Q: What does r2SCAN+rVV10 give for Br$_6$Hg$_2$KLi (R$\bar{3}$, rhombohedral)?
A: The V/N is 31.4 Å^3/atom.